Q: What does r²SCAN, Reuss's bound at 300 K give for MgCo₂O₄ (Pnma, orthorhombic)?
A: The Reuss bulk modulus at 300 K by r2SCAN is 223.5 GPa.

Q: What does r²SCAN, Reuss's bound at 300 K give for Lu₂FeCo₃ (P4₃32, cubic)?
A: The Reuss bulk modulus at 300 K by r2SCAN is 119.4 GPa.